Q: What does r2SCAN+rVV10 give for a supported Pt_4 cluster on bare m-HfO2(-111) (lowest-energy 2D structure, lying flat)?
A: The d_min(Pt-Pt) in the cluster is 2.43 Å, the shortest interatomic distance to O in the surface is 1.98 Å, the sum of the Bader charges of the cluster atoms is -0.23 e, the net Hirshfeld spin moment of the cluster is 1.8 μB and the E_adh, frozen free-cluster reference (positive = bound) is 6.49 eV.

Task: estimate the transition-state theory on r2SCAN-D4//PBE0-D3(BJ) result for the gas-phase reaction SiCl3(NMe2) → SiHCl3 + MeN=CH2 (remark: not checked against measurements).
Answer: log10[k∞(200 °C)/s⁻¹] -20.4, log10[k∞(300 °C)/s⁻¹] -14.6 and log10[k∞(400 °C)/s⁻¹] -10.4

Task: estimate the HSE06+rVV10 on r2SCAN+rVV10 geometries result for single Bi atom on unsupported 1H-phase WSe2 monolayer with a W vacancy and three of the Se atoms bonded to it also missing, cut from the upper face (adsorption from the upper side, 77 sheet atoms per supercell).
Answer: HOMO energy relative to the vacuum level on the atom's side -5.16 eV and E_LUMO − E_vac (atom side) -4.42 eV

Task: estimate the PBEsol + Boltzmann transport result for NiSi2 (Fm-3m) (remark: the same calculation in r2SCAN missed its lab check).
Answer: intrinsic (phonon-limited) resistivity ρ at 295 K 10.8 micro-ohm cm, intrinsic (phonon-limited) resistivity ρ at 373 K 14.2 micro-ohm cm and intrinsic (phonon-limited) resistivity ρ at 673 K 26.6 micro-ohm cm

Task: estimate the ωB97M-V//ωB97X-D3(BJ) result for gaseous Cu(nacnac) (name: (N,N'-dimethyl-2,4-pentanediiminato)copper) (remark: not checked against measurements).
Answer: IE_ad 6.65 eV

Task: estimate the optB88-vdW//rev-vdW-DF2 result for the reaction CH2CHC(O)CHCHCHC* + O* → CH2CHC(O)CHCCHC* + OH* on Rh(111) (remark: not checked against measurements).
Answer: reaction energy E_rxn, non-interacting separate adsorbates 0.41 eV

Q: What does harmonic transition-state theory on rev-vdW-DF2 give for the reaction NHN* → NH* + N* on Mo(110) (remark: this method missed its lab check on barriers)?
A: The decadic logarithm of the forward rate coefficient in s⁻¹ at 200 °C is 10.2, the decadic logarithm of the forward rate coefficient in s⁻¹ at 300 °C is 10.8, the decadic logarithm of the forward rate coefficient in s⁻¹ at 400 °C is 11.2 and the log10 of the reverse rate constant in s⁻¹ at 300 °C, per site at unit coverages is -8.6.

Q: What does r2SCAN ΔSCF on r2SCAN+rVV10 geometries give for a Ge atom (in GeH2; bonded to 2 H, and to 2 Ru of the surface) of reacted GeH4 (split into GeH2 (on Ru) and 2 × H (on Ru)) on clean (110)-oriented RuAl surface (surface coverage 1.00 nm⁻²) (remark: its lab check passed, but had no case like this; a 3p hole stands in for the 3d one; other products may be lower)?
A: The Fermi-referenced Ge 3d5/2 XPS binding energy calibrated to a single measured peak is 28.47 eV.

Q: What does a collision-limit estimate on CCSD(T)//PBE0-D3(BJ) give for the gas-phase reaction Zr(NMe2)3(OPh) → Zr(NMe2)3 + OPh (remark: not checked against measurements)?
A: The log₁₀ of the upper-bound high-pressure-limit rate coefficient in s⁻¹ at 200 °C is -28.5, the log₁₀ of the upper-bound high-pressure-limit rate coefficient in s⁻¹ at 300 °C is -20.2 and the log₁₀ of the upper-bound high-pressure-limit rate coefficient in s⁻¹ at 400 °C is -14.3.

Q: What does TASK on r2SCAN geometries give for W-doped SnO2 (P42/mnm, 2.08% of Sn sites substituted, 5.7×10²⁰ cm⁻³) (periodic dopants in the neutral charge state, lattice vectors of the r2SCAN-relaxed undoped host, spin-orbit effects omitted) (remark: not checked against measurements; dopant states pin the Fermi level, so the carrier count is an estimate)?
A: The mean energy of the lowest minority-spin W d level in the conduction band (above the valence band edge) is 4.24 eV, the bottom of the lowest minority-spin W d level in the conduction band (above the valence band edge) is 4.12 eV, the top of the lowest minority-spin W d level in the conduction band (above the valence band edge) is 4.36 eV, the filling of the lowest minority-spin W d level in the conduction band is 0.0 % and the share on W of the lowest minority-spin W d level in the conduction band is 58 %.

Task: estimate the r2SCAN-D4//ωB97X-D3(BJ) result for the gas-phase ion-pair dissociation e⁻ + SiCl2BrI → SiCl2I⁺ + Br⁻ + e⁻ (remark: not checked against measurements).
Answer: thermochemical threshold at 0 K 8.07 eV

Q: What does r2SCAN+rVV10 give for Be-doped antipolar orthorhombic Pbca Hf0.5Zr0.5O2 with 3.12% Be on the cation sites and 1.56% charge-compensating O vacancies on the O sites (unstressed, disorder represented by a single Zr16Hf15BeO63 quasirandom cell)?
A: The average Bader charge of Be is 1.76 e, the average Bader charge of Hf is 2.73 e, the average Bader charge of Zr is 2.69 e and the average Bader charge of O is -1.36 e.